- adsorbed H atom on Si-precovered Mo(110), Si precoverage 10.7 × 10¹⁴ cm⁻², surface cell area 1.12 nm²: RPBE//rev-vdW-DF2 (remark: the same calculation in rev-vdW-DF2 missed its lab check on clean surfaces) formation energy w.r.t. H2 gas -0.41 eV, ΔΔE_ads vs. clean surface (positive = weaker binding) 0.17 eV
- Si(CH3)(N(C(CH3)(NCH3))(CH3)) on Ni(111): optB88-vdW//rev-vdW-DF2 (remark: the same calculation in rev-vdW-DF2 missed its lab check) formation energy referenced to gas-phase CH4, NH3, SiH4 and H2 2.03 eV
- CH2CH adsorbed on Si-terminated CoSi2(111): r2SCAN+rVV10//rev-vdW-DF2 (remark: the same calculation in rev-vdW-DF2 missed its lab check) formation energy (reference species: CH4(g), H2(g)) 1.74 eV
- H_i near the interfaces of Hf0.5Zr0.5O2 with a SiO2 interlayer on Si(001), 1.0 Å into the Si from interface 1, the upper (001) face of Si against SiO2, bonded to 2 Si at charge +1, bonded to 1 Si at charge -1, Fermi level at the VBM of Si, against H2 molecules: HISS (remark: one site in one model; not converged with the cell's size; its depth differs with its charge; not checked against measurements) E_f (q = -1) 2.27 eV
- single Ta vacancy in amorphous TaN, site-averaged: RPBE on r2SCAN geometries (remark: not checked against measurements; a learned potential made the glass; sites were chosen for an easy hop of the host's atom) vacancy formation energy relative to bulk Ta 1.53 eV
- Ni(CH3C(O)CC(CH3)O)(acac) adsorbed on Al/Ni-terminated NiAl(110), acac: acetylacetonate: optB88-vdW//rev-vdW-DF2 (remark: the same calculation in rev-vdW-DF2 missed its lab check) ΔE_form (ref. Ni(s), CH4(g), H2O(g), H2(g)) 8.25 eV
- CHC(CH)O_ads on ruthenium (10-15): rev-vdW-DF2 (remark: this method missed its lab check) formation energy referenced to gas-phase CH4, H2O and H2 2.72 eV
- CHCHCHCCHO_ads on iridium (111): optB88-vdW//rev-vdW-DF2 (remark: the same calculation in rev-vdW-DF2 missed its lab check) formation energy referenced to gas-phase CH4, H2O and H2 4.79 eV
- surface-bound SiCl2CH3 on silicon-terminated tetragonal WSi2(112): r2SCAN+rVV10//rev-vdW-DF2 (remark: the same calculation in rev-vdW-DF2 missed its lab check; some starts fell apart, so it may be short-lived) formation energy referenced to gas-phase CH4, SiH4, HCl and H2 -2.75 eV
- self-trapped holes (a peroxide at charge +2) in amorphous In-Ga-Zn oxide (In:Ga:Zn = 1:4:1), on atoms within a few Å of an O site at the top of the valence band, originally bonded to Ga at 1.86 Å, Zn at 2.01 Å, Zn at 2.03 Å, Zn at 2.19 Å, Fermi level at the conduction band minimum, against the perfect film: r2SCAN (remark: a learned potential made the glass; not checked against measurements, and a related check on crystals missed; one site in one model; the holes would rather be in the valence band) E_f (q = +2) 3.68 eV
- self-trapped holes (a peroxide at charge +2) in amorphous InGaZnO4, on atoms within a few Å of an O site at the top of the valence band, originally bonded to Ga at 1.79 Å, Zn at 1.90 Å, Zn at 2.05 Å, Fermi level at the conduction band minimum, against the perfect film: DD-PBE0 (remark: a learned potential made the glass; not checked against measurements, and a related check on crystals missed; a single hole may be bound too weakly; one site in one model) E_f (q = +1) 2.15 eV
- one Cl atom replacing one O atom in amorphous In-Ga-Zn oxide (In:Ga:Zn atomic ratio 3:2:1), Fermi level at the conduction band edge, reference states ½Cl2 and ½O2, oxygen site with original nearest neighbors Ga (1.97 Å) and In (2.12, 2.19, 2.22 Å): HSE06 (relaxed in HSE06) (remark: a learned potential made the glass; not checked against measurements; one site in one model) E_f (q = +1) 2.13 eV, E_f (q = -1) 4.31 eV
- one F atom replacing one O atom in amorphous In-Ga-Zn oxide (In:Ga:Zn atomic ratio 3:1:2), O site originally coordinated by three In at 2.09, 2.10 and 2.15 Å, Fermi level at the CBM, relative to ½F2 and ½O2: HSE06 (relaxed in HSE06) (remark: a learned potential made the glass; not checked against measurements; one site in one model) E_f (q = +1) -0.99 eV
- C2H5 adsorbed on tetragonal MoSi2(110) with mixed Mo/Si termination: optB88-vdW//rev-vdW-DF2 (remark: the same calculation in rev-vdW-DF2 missed its lab check) formation energy (reference species: CH4(g), H2(g)) 0.94 eV
- one F atom replacing one O atom in amorphous In-Ga-Zn oxide (In:Ga:Zn atomic ratio 1:2:1), O site originally coordinated by three Ga at 1.88, 1.93 and 1.98 Å, Fermi level at the CBM, relative to ½F2 and ½O2: r2SCAN (remark: a learned potential made the glass; not checked against measurements; one site in one model; in a larger cell the conduction band may take its electrons; includes a lasting rearrangement of the glass) E_f (q = -1) 1.24 eV
- CHCCHCHCC adsorbed on Si-terminated PtSi(011) (axes b < a < c): optB88-vdW//rev-vdW-DF2 (remark: the same calculation in rev-vdW-DF2 missed its lab check) formation energy (reference species: CH4(g), H2(g)) 8.31 eV
- atomic B adsorbed on Si-terminated MnP-type RhSi(011) (axes b < a < c): r2SCAN+rVV10//rev-vdW-DF2 (remark: the same calculation in rev-vdW-DF2 missed its lab check) formation energy (reference species: BH3(g), H2(g)) 0.10 eV
- H atom in an interstitial position near the boundary between nitrided SiO2 and 4H-SiC polar faces, 3.5 Å into the amorphous SiO2 from interface 1, the Si face, (0001), of 4H-SiC against nitrided SiO2, bonded to 1 C at charge +1, bonded to 1 Si at charge -1, Fermi level at the VBM of 4H-SiC, against H2 molecules: HSE06 (remark: one site in one model; its depth differs with its charge; not checked against measurements) E_f (q = +1) -2.17 eV, E_f (q = -1) 3.58 eV
- H atom in an interstitial position near the boundary between monoclinic HfO2(001) and amorphous SiO2, 1.6 Å into the amorphous SiO2 from interface 1, bonded to 1 O at charge +1, bonded to 1 Si at charge -1, Fermi level at the VBM of monoclinic HfO2, against H2 molecules: HISS (remark: one site in one model; not checked against measurements) E_f (q = +1) -4.84 eV
- Co(PF3)_ads on cobalt (0001): optB88-vdW//rev-vdW-DF2 (remark: the same calculation in rev-vdW-DF2 missed its lab check; a bond is so stretched that an adsorbate may be little more than its pieces; a ligand is bound by another atom than usual; some starts fell apart, so it may be short-lived) ΔE_form (ref. Co(s), HF(g), PH3(g), H2(g)) -1.96 eV
- atomic N adsorbed on Rh(111) precovered with 2.0 CN per nm², 1.01 nm² cell: r2SCAN+rVV10//rev-vdW-DF2 (remark: the same calculation in rev-vdW-DF2 missed its lab check on clean surfaces; the slab's lower magnetic state isn't used) formation energy (reference species: NH3(g), H2(g)) 0.42 eV, ΔΔE_ads vs. clean surface (positive = weaker binding) 0.08 eV
- amorphous indium gallium oxide (In:Ga = 2:1 in atomic ratio) with interstitial oxygen, at a site where it rests at charge 0 as a peroxide ion, with O bonded to In at 2.14 Å, In at 2.15 Å, and O bonded to In at 2.27 Å, In at 2.28 Å, In at 2.63 Å, Fermi level at the conduction band minimum, against ½O2: HSE06 (relaxed in HSE06) (remark: a learned potential made the glass; not checked against measurements, and a related check on crystals missed; one site in one model) E_f (q = -2) -0.55 eV
- cyclo[CCCCHCH] adsorbed on Al/Ir-terminated IrAl(110): optB88-vdW//rev-vdW-DF2 (remark: the same calculation in rev-vdW-DF2 missed its lab check) formation energy (reference species: CH4(g), H2(g)) 7.95 eV
- SiH2I_ads on copper (111): r2SCAN+rVV10//rev-vdW-DF2 (remark: the same calculation in rev-vdW-DF2 missed its lab check) formation energy referenced to gas-phase SiH4, HI and H2 -2.15 eV
- near-interface O vacancy in Al2O3/4H-SiC(0001), 4.3 Å into the amorphous Al2O3 from interface 2, the C face, (000-1), of 4H-SiC against Al2O3, at a site bonded to 3 Al, Fermi level at the VBM of 4H-SiC, against O2 molecules: r2SCAN (remark: one site in one model; not checked against measurements) E_f (q = +1) 4.60 eV, E_f (q = 0) 5.74 eV
- N on O's site in amorphous In-Ga oxide (In:Ga = 1:2), at an O site originally bonded to Ga at 1.90 Å, Ga at 1.90 Å, Ga at 1.97 Å, In at 2.54 Å, Fermi level at the conduction band minimum, against ½N2 and ½O2: HISS (remark: a learned potential made the glass; not checked against measurements, and a related check on crystals missed; one site in one model) E_f (q = +1) 6.43 eV, E_f (q = -1) 2.61 eV
- atomic Pt adsorbed on Pt(111): rev-vdW-DF2 (remark: this method missed its lab check) formation energy against Pt(s) 1.16 eV
- Al/Sc-terminated Al3Sc(111) with adsorbed CH3CHCH: RPBE//rev-vdW-DF2 (remark: the same calculation in rev-vdW-DF2 missed its lab check) formation energy (reference species: CH4(g), H2(g)) 3.35 eV
- F occupying the oxygen site in a-Ga2O3, O site originally coordinated by three Ga at 1.86, 1.86 and 1.91 Å, Fermi level at the CBM, relative to ½F2 and ½O2: HISS (remark: a learned potential made the glass; not checked against measurements; one site in one model; includes a lasting rearrangement of the glass) E_f (q = -1) -0.17 eV
- Cp adsorbed on Si-terminated C54-TiSi2(111) precovered with 8.8 Si per nm², surface cell area 1.36 nm²: optB88-vdW//rev-vdW-DF2 (remark: the same calculation in rev-vdW-DF2 missed its lab check on clean surfaces) formation energy (reference species: CH4(g), H2(g)) 5.45 eV, ΔΔE_ads vs. clean surface (positive = weaker binding) 0.31 eV
- Ni(PF3)/δ-Ni2Si(100) (Ni-terminated, axes b < a < c): RPBE//rev-vdW-DF2 (remark: the same calculation in rev-vdW-DF2 missed its lab check) ΔE_form (ref. Ni(s), HF(g), PH3(g), H2(g)) -2.25 eV
- SiH3SiH2* on Si-terminated TaSi2(10-12): optB88-vdW//rev-vdW-DF2 (remark: the same calculation in rev-vdW-DF2 missed its lab check) formation energy (reference species: SiH4(g), H2(g)) -1.00 eV